Calculated properties

## reduced-density amorphous InGaZnO₄ (ρ = 4.75 g cm⁻³), O atom (bonded to 2 In and 1 Zn; 3.24 Å from the defect) at two interstitial H from a split H2 (charge 0; as one H on metal and a hydroxyl; the metals nearest to either H are In at 1.7 Å, Zn at 2.4 Å, Zn at 2.4 Å, In at 2.8 Å and Zn at 3.4 Å)
r2SCAN results
remark: not checked against measurements; a learned potential made the glass; the structure isn't a minimum in HSE06; with the core hole its sign may differ
initial-state O 1s binding-energy shift (relative to its element's mean in the defect-free film): -0.62 eV
initial-state O 1s binding-energy shift (relative to the same atom without the defect): -0.15 eV

## Ga-Zn-O in the amorphous phase (Ga:Zn at. ratio 5:1), O atom (bonded to 3 Ga; 3.32 Å from the defect) at an O vacancy (charge 0; the missing O was bonded to 3 Ga; nearest metals Ga at 1.3 Å, Ga at 1.4 Å, Ga at 3.0 Å, Ga at 3.2 Å and Ga at 3.5 Å)
r2SCAN results
remark: not checked against measurements; a learned potential made the glass; includes a lasting rearrangement of the glass; with the core hole its sign may differ
initial-state O 1s binding-energy shift (relative to its element's mean in the defect-free film): 0.45 eV
initial-state O 1s binding-energy shift (relative to the same atom without the defect): 0.09 eV

## In-Zn-O in the amorphous phase (In:Zn at. ratio 2:1), O atom (bonded to 3 In and 1 Zn; 3.92 Å from the defect) at interstitial H (charge -1; as a hydroxyl; nearest metals In at 2.4 Å, In at 2.7 Å, In at 2.7 Å, In at 3.3 Å and In at 3.4 Å)
r2SCAN results
remark: not checked against measurements; a learned potential made the glass; it may ionize in a larger cell; metals trap two of the electrons, and in HSE06 such forms are almost never as stable as charge +1; without the cell's charged background, about 0.2 eV higher per unit of positive charge; with the core hole its sign may differ
initial-state O 1s binding-energy shift (relative to its element's mean in the defect-free film): 0.23 eV
initial-state O 1s binding-energy shift (relative to the same atom without the defect): 0.20 eV

## non-crystalline In–Ga–Zn oxide with [In]:[Ga]:[Zn] = 3:2:1, O atom (bonded to 3 In; 2.77 Å from the defect) at an O vacancy (charge +2; the missing O was bonded to 2 In, 1 Ga and 1 Zn; nearest metals In at 2.5 Å, Zn at 2.5 Å, In at 2.6 Å, Ga at 3.1 Å and Ga at 3.1 Å)
r2SCAN results
remark: not checked against measurements; a learned potential made the glass; without the cell's charged background, about 0.2 eV higher per unit of positive charge; with the core hole its sign may differ
initial-state O 1s binding-energy shift (relative to its element's mean in the defect-free film): -0.21 eV
initial-state O 1s binding-energy shift (relative to the same atom without the defect): 0.23 eV